First-principles data

Within PET-OMat-S (machine-learned potential), As2KNaZn2 [P-3m1] is found to have a formation energy of -0.44 eV/atom.